crystal  symmetry  functional  computed band gap E<sub>g</sub> [eV]
Zn3InAlSe5S  R3  DFT-PBEsol  1.34